Calculated properties

* Sb2AsS2 (No. 12), +3% (100) biaxial strain: r2SCAN+D3(BJ) calculated min. direct gap 0.635 eV
* CdHg2ZnTe4 (No. 82), +0.8% (001) biaxial strain: HSE06 calculated min. direct gap 0.761 eV, E_strain 0.567 meV atom⁻¹, average of the two in-plane principal stresses (tension taken as positive) 0.372 GPa
* SrCaZnP2 (No. 36): GLLB-SC calculated min. direct gap 2.111 eV
* C4H12Ge (No. 62): HISS calculated min. direct gap 7.549 eV, hole eff. mass (directional harmonic avg.) 2.309 m0
* lithium cobalt dioxide (No. 194): LDA (VWN) calculated min. direct gap 0.837 eV
* CaPbP2O8 (C2/c), on the lattice of CaGeP2O8: LDA calculated min. direct gap 2.321 eV
* C10H6Tl2F4N4 (C2/m), at 2 GPa: HSE06+D3(BJ) calculated min. direct gap 2.993 eV
* alpha-quartz GeO2 (P3121), -2% uniaxial strain along [0001]: DD-r2SCANH calculated min. direct gap 7.567 eV; vs experiment: unstrained GeO2 (hexagonal, quartz type, P3121): band gap 6.6 eV